[PBEsol] CdZnAl4O8 (R3m): bulk modulus B = 189 GPa
[PET-OMat-S (machine-learned potential)] InMoO4 (Cmmm): bulk modulus B = 176 GPa